Simulation summary

## In₃GaScAlP₆ (C2, no. 5)
MS0 results
hole effective mass (harmonic mean over directions): 0.442 mₑ
ΔE_mix vs. C222 In₃GaAl₂P₆ and C222 In₃GaSc₂P₆: 2.413 meV/atom

## Ga₃AlBAs₅ (Imm2, no. 44)
r²SCAN results
hole effective mass (harmonic mean over directions): 0.168 mₑ

## Al3B5N5P3 (Cm), sheet, 2 layers
DFT-LDA results
hole effective mass (harmonic mean over directions): 0.324 mₑ

## ZrSn2S6 (P-31m), sheet, 1 layer
mTASK results
remark: doubtful
hole effective mass (harmonic mean over directions): 0.578 mₑ

## Sr₂Ca₂Mg₂P₂BiSb (Cm, no. 8)
GGA-PBEsol results
hole effective mass (harmonic mean over directions): 0.352 mₑ
ΔE_mix vs. Cmc21 SrCaMgPSb and Cmc21 SrCaMgPBi: 0.777 meV/atom

## TlNbOBr₄ (C2, no. 5)
r²SCAN results
hole effective mass (harmonic mean over directions): 0.602 mₑ

## PbF₃ (Fm3̄m, no. 225)
DFT-LDA results
hole effective mass (harmonic mean over directions): 0.808 mₑ

## YScAlInN₄ (Cm, no. 8)
GGA-PBEsol results
hole effective mass (harmonic mean over directions): 0.444 mₑ
arithmetic mean of the Voigt and Reuss shear moduli: 119.0 GPa
Hill-averaged Young's modulus: 295.7 GPa
highest Γ-point phonon frequency of the simulation cell: 629.5 cm^-1
ΔE_mix vs. C2/m YSc₂InN₄ and C2/m YAl₂InN₄: 35.12 meV/atom
Voigt-Reuss-Hill Poisson ratio ν_VRH: 0.242

## ordered Li₂TlAlSe₀.₅S₃.₅ (P1, no. 1)
GGA-PBEsol results
hole effective mass (harmonic mean over directions): 0.655 mₑ
ΔE_mix vs. I4̄ Li₂TlAlSe₄ and I4̄ Li₂TlAlS₄: 1.346 meV/atom

## ordered HfS₀.₅Se₁.₅ (Pmn2₁, no. 31)
r²SCAN+D3(BJ) results
hole effective mass (harmonic mean over directions): 0.299 mₑ

## SrO3 (Aea2)
HSE results
hole effective mass (harmonic mean over directions): 2.089 mₑ

## 3R-MoTe₂
rev-vdW-DF2 results
hole effective mass (harmonic mean over directions): 1.524 mₑ

## Cs₂LiIrBr₆ (P3̄m1, no. 164)
HISS results
remark: doubtful
hole effective mass (harmonic mean over directions): 2.277 mₑ

## ZrSe₂I₂ (P1̄, no. 2)
rev-vdW-DF2 results
hole effective mass (harmonic mean over directions): 0.906 mₑ

## CaPtO₃ (P6₃22, no. 182)
r²SCAN results
remark: doubtful
hole effective mass (harmonic mean over directions): 2.368 mₑ

## ordered Ba₂CdAs₁.₅P₀.₅ (Cm, no. 8)
r²SCAN results
remark: doubtful
hole effective mass (harmonic mean over directions): 0.471 mₑ

## Nb4Co4Si3Ge (P-43m)
r²SCAN results
hole effective mass (harmonic mean over directions): 0.561 mₑ
arithmetic mean of the Voigt and Reuss shear moduli: 116.0 GPa
Hill-averaged Young's modulus: 292.8 GPa
ΔE_mix vs. F4̄3m NbCoGe and F4̄3m NbCoSi: 0.379 meV/atom
Voigt-Reuss-Hill Poisson ratio ν_VRH: 0.263
longitudinal wave velocity of the polycrystalline aggregate: 7.088 km/s

## Sr4Sb2O (I4mm)
r²SCAN results
hole effective mass (harmonic mean over directions): 0.319 mₑ

## ordered Mg₀.₅Zn₀.₅SiO₃ (C2/c, no. 15)
r²SCAN+rVV10 results
hole effective mass (harmonic mean over directions): 4.457 mₑ

## ScInS3 (P21/m), sheet, 2 layers
r²SCAN+D3(BJ) results
hole effective mass (harmonic mean over directions): 1.502 mₑ

## Rb₂YScS₄ (P3̄m1, no. 164)
DFT-LDA results
hole effective mass (harmonic mean over directions): 0.617 mₑ

## Hf₂ZrS₄Se₂ (Cm, no. 8)
rVV10 results
hole effective mass (harmonic mean over directions): 0.702 mₑ
arithmetic mean of the Voigt and Reuss shear moduli: 23.92 GPa
Hill-averaged Young's modulus: 59.23 GPa
Voigt-Reuss-Hill Poisson ratio ν_VRH: 0.238

## B4P3Sb (I-42m)
GLLB-SC results
hole effective mass (harmonic mean over directions): 0.281 mₑ

## MgLa₂SiO₆ (I4/m, no. 87)
WC results
hole effective mass (harmonic mean over directions): 1.436 mₑ